Simulation summary

Compound  Symmetry  Functional  E_f [eV per atom]
NbPd3Te3  P21/m  r²SCAN+rVV10  -0.4